Formula & Space group & System & Functional & Remark & Result \\
\hline
amorphous InGaZnO4 (cooled at 3 K/ps) & - & Ga atom (bonded to 4 O; 2.76 Å from the defect) at interstitial H (charge -1; as H on metal; nearest metals Zn at 1.8 Å, Zn at 2.0 Å, Ga at 2.0 Å, Ga at 2.8 Å and Zn at 3.1 Å) & r2SCAN meta-GGA & such values missed their lab check; a learned potential made the glass; usually not the lowest form at this charge; the sign means little, as η is near 1 & ⁷¹Ga quadrupolar coupling constant C_Q 24.1 MHz; electric field gradient asymmetry parameter 0.98 \\
α-quartz SiO$_{2}$ & P3$_{2}$21 & Fe-on-Si substitution, lowest-energy configuration for each charge state & HSE06 hybrid DFT & the supercell may bias an open shell's anisotropy; not checked against measurements & lowest eigenvalue of the elastic dipole tensor in charge state -1, with the Fermi level at the VBM (positive for lattice expansion) 0.6 eV; second-largest principal value of the elastic dipole tensor P$_{ij}$ at q = -1 with the Fermi level at the valence band edge (positive sign for expansion) 1.7 eV; elastic dipole tensor, max. principal value (q = -1, E$_{F}$ at VBM, > 0 for expansion) 6.2 eV \\
reaction Ru(C2H5)Cp(CO)2* → Ru(cyclo[CCHCHCHCH])(C2H5)(CO)2* + H* on Ru(0001) precovered with 10.1 O per nm² & - & A = 1.59 nm² & harmonic transition-state theory on r²SCAN+rVV10//rev-vdW-DF2 & the same calculation in rev-vdW-DF2 missed its lab check on clean surfaces' barriers; any barrier to entering the layer is left out; may be too fast, as any rise to the separated fragments isn't counted & log10 of the reactive uptake coefficient at 300 °C, excluding site blocking by the layer -1.9 \\
diamond cubic Si & - & Zn substitutional complexed with an Al substitutional, charge 0, spin 1/2, about Cs symmetry, nucleus: Si with 3 Si at 2.32 to 2.37 Å and 1 Zn at 2.39 Å, with the most spin, mean of 2 alike & r²SCAN on HSE06 geometries & the cell is far too small for this state; the isotropic part lacks core polarization & isotropic hyperfine constant a(²⁹Si) -32.5 MHz; ²⁹Si dipolar hyperfine coupling T (A∥ = a$_{iso}$ + 2T) -13.3 MHz \\